1. hexagonal GaN, Ga vacancy next to Al substituting for Ga (V_{Ga}–Al_{Ga}), charge 0, spin 3/2, about Cs symmetry, nucleus: Ga with 4 N at 1.93 to 1.95 Å, 1.93 Å from the atom with the most spin, mean of 2 alike: r²SCAN on HSE06 geometries (remark: the isotropic part lacks core polarization; in a test radical the isotropic part was over 25% off the all-electron value) gallium-69 contact hyperfine constant -31.5 MHz, anisotropic part (A∥ − a_iso)/2 of the ⁶⁹Ga hyperfine interaction 0.97 MHz